| Formula | Theory | Remark | Gate threshold voltage shift [V] | Added stack thickness Δt [Å] | Energy per cation relative to the crystalline oxide [eV] |
|---|---|---|---|---|---|
| amorphous SiO2/largely crystalline HfO2 with an oxide layer whose cations are 75% Mg and 25% Ge | DFT (r2SCAN) | a learned potential made the glass | -0.305 | 1.769 | 0.135 |
| amorphous SiO2/largely crystalline HfO2 with an oxide layer whose cations are 50% Al and 50% Na | DFT (r2SCAN) | a learned potential made the glass | -0.811 | 1.756 | -0.556 |